Crystal  Symmetry  Case  Method  Remark  Result
Hf4C2SiGe  P-6m2, no. 187  Ge_C^0, calculated in a cell of 32 atoms  r²SCAN  -  average nearest-neighbor outward relaxation at the defect site 0.173 angstrom; maximum displacement of a host atom from its unrelaxed position 0.177 angstrom
SrPdNiSb2  P4/nmm  -  r²SCAN  -  electronic DOS in a window of about ±0.2 eV centered on the Fermi energy 0.491 states/eV per atom
Al8P3As2Sb3  Cm  N substituting for As (site 1 of 2), 1 in 4  r²SCAN  -  a 26.45 angstrom; b 4.022 angstrom; lattice constant c 6.999 angstrom; average distance from the dopant site to its 4 nearest neighbors 2.051 angstrom; relative change in volume per atom -4.404 %
Ru6Nb3Ta2Ti  I4mm, no. 107  V_Ta^0 (next to 1 Nb, 8 Ru, 4 Ta and 1 Ti), calculated in a cell of 24 atoms  MS0  doubtful: the average over energy may be far from the value at the Fermi level itself, and can even change the other way  electronic DOS in a window of about ±0.4 eV centered on the Fermi energy 0.661 states/eV per atom
CuHfSc  I4mm, no. 107  -  PET-MAD-S 1.6 (machine-learned potential)  -  bulk modulus B_0 84 GPa
AlCu2  -  film with its surfaces parallel to the (10-10) planes, film thickness ~11 Å, {211}-oriented with respect to the parent cubic axes  HSE  -  work function Φ 4.5 eV
NiPt2Fe  -  film with its surfaces parallel to the (100) planes, thickness ~9 Å, Ru replacing the outermost Fe atoms  GGA-PBEsol  -  electronic DOS in a window of about ±0.2 eV centered on the Fermi energy 1.397 states/eV per atom; spin polarization P close to the Fermi level -20.75 %; highest spin magnetic moment among all atomic sites 3.044 Bohr magnetons
Ta4Te7S  Pm, no. 6  -  OFR2  doubtful: it includes the strain energy of another functional's geometry  formation energy referenced to the R3m phases of TaS2 and TaTe2 -3.161 meV per atom